DFT results

r2SCAN, from the Fermi surface predicts that SnNb5Se8 in C2/m has a ⟨ħω_p⟩ of 1.76 eV. r2SCAN predicts that indium nitride (InN) in F-43m has a ρ of 6.85 g/cm³, an E_hull (compound itself excluded from the hull) of 13 meV/atom, a cohesive energy of 3.68 eV/atom and a total DOS at the Fermi energy of 0.00 per eV per atom. In the lab, it shows a density of 6.97 g/cm³ (cubic, X-ray). In the lab, InN (P63mc) shows a cohesive energy of 3.86 eV per atom (heats of formation). r2SCAN predicts that Zr2Cu2Zn15 in R-3m has a ρ of 7.81 g/cm³, an E_hull (compound itself excluded from the hull) of 20 meV/atom, a cohesive energy of 2.35 eV/atom and a total DOS at the Fermi energy of 0.26 per eV per atom. r2SCAN+rVV10 predicts that the (12-32) face of Tl3AsS3 in R3m has an E_surf of 0.35 J/m². Boltzmann equation in the hybrid HSE06 predicts that strontium nickel molybdate (Sr2NiMoO6) in I4/m (temperature: 300) has a phonon ⟨Γ/ω⟩ at 300 K (HSE06, BTE) of 3.92 % and a coherence fraction κC/κL at 300 K (HSE06, BTE) of 18.70 %. r2SCAN+DMFT at 600 K with a fixed double counting, paramagnetic, from the conductivity under 0.5 eV gives Fe6Ga2B in Fm-3m (double counting: fixed, bands: r2scan, kelvin: 600, wavelength: 5000) a DMFT plasma frequency from the optical conductivity below 0.5 eV of 4.22 eV. r2SCAN gives MnPt2Au in P4/mmm a ρ of 17.13 g/cm³, an E_hull (compound itself excluded from the hull) of 38 meV/atom, a cohesive energy of 4.91 eV/atom and a total DOS at the Fermi energy of 0.40 per eV per atom. r2SCAN gives gallium phosphide (GaP) a computed band gap Eg of 1.84 eV. Experiment gives it a band gap of 2.35 eV. r2SCAN gives Zr4CuP in P4/mcc a compression modulus of 127 GPa. r2SCAN gives Rh7Pd in Fm-3m a ρ of 12.38 g/cm³, an E_hull (compound itself excluded from the hull) of 55 meV/atom, a cohesive energy of 5.22 eV/atom and a total DOS at the Fermi energy of 1.48 per eV per atom. Boltzmann equation in r2SCAN gives kesterite-type Ag2ZnGeS4 a Wigner coherence term as a fraction of the total lattice thermal conductivity at 300 K (r2SCAN, Boltzmann transport) of 17.04 %, a κL,max/κL,min at 300 K (r2SCAN, BTE) of 1.21, a lattice thermal conductivity along the least conductive direction at 300 K (BTE, r2SCAN) of 0.63 W/(m K), an average relative linewidth ⟨Γ/ω⟩ at 300 K from the r2SCAN phonon Boltzmann equation of 4.19 % and an isotropic average of the lattice thermal conductivity at 300 K at the r2SCAN level of 0.721 W/(m K). r2SCAN gives Sc2Mo in C2/m a transport spin polarization (negative if minority spins dominate) of 0.00 %, an ωp,min over all directions of 2.18 eV, a plasma frequency maximized over polarization directions of 2.70 eV, a bulk resistivity times mean free path, ρ0λ of 21.5 10⁻¹⁶ Ω m², a ρλ figure of merit along the optimum axis of 18.3 10⁻¹⁶ Ω m² and a product of bulk resistivity and mean free path along the least favourable axis of 27.1 10⁻¹⁶ Ω m². Boltzmann equation in r2SCAN+U gives NdCu3Fe4O12 in Im-3 a wave-like tunneling fraction of the lattice thermal conductivity at 300 K from the Boltzmann transport equation with r2SCAN+U of 6.00 % and a mean fractional linewidth ⟨Γ/ω⟩ at T = 300 K from the r2SCAN+U phonon Boltzmann equation of 1.50 %. r2SCAN gives 2H-CuAlO2 in P63/mmc a computed band gap Eg of 2.27 eV. r2SCAN+rVV10 predicts that NbZn2Ga in P4/mmm has a volume per atom of 14.8 Å³ per atom. Boltzmann equation in the hybrid HSE06 predicts that AlCrW2O8 in Cm (temperature: 300) has a phonon ⟨Γ/ω⟩ at 300 K (HSE06, BTE) of 0.83 % and a coherence fraction κC/κL at 300 K (HSE06, BTE) of 1.17 %. r2SCAN+U predicts that the (010) face of double perovskite La2MgMnO6 has an E_surf of 1.46 J/m². r2SCAN predicts that the (211) face of β-tungsten has an E_surf of 3.79 J/m². As measured, W (Im-3m) has a mean surface energy of 2.9 J/m² (crystal-vapour). r2SCAN gives CaZnAl3 in I4mm a compression modulus of 67 GPa. HSE06+D3 predicts that SnSe2 in I-42d has a formation energy of -0.37 eV/atom. As measured, SnSe2 (P-3m1) has a formation enthalpy of -124.7 kJ/mol, or -0.4308 eV/atom (298 K). r2SCAN predicts that CaTb2S4 in I-42d has a volume per atom of 21.1 Å³ per atom. HSE06 predicts that Tl2BeCl4 in P2_1/m has a HSE06 conduction-band complexity factor of 1.9, a smallest principal electron effective mass (HSE06) of 0.528 m0, a HSE06 electron effective mass along the heaviest direction of 0.88 m0, a min[E_CB2(k) − E_CB1(k)] for k near the CBM (HSE06) of 0.13 eV, an assured electron complexity factor (HSE06) of 1.9 and an assured m*_DOS,e (HSE06) of 0.98 m0. r2SCANh gives CaCdO2 in P4/mmm a volume per atom of 13.3 Å³ per atom. PBEsol gives Ni6Si2B in P-62m a magnetization M of 0.00 Bohr magnetons per atom.